First-principles data

HSE06 run on cubic potassium tantalum oxide, geometry optimized with r2SCAN finished: computed bandgap energy = 3.5 eV; vs expt.: band gap 3.5 eV (perovskite)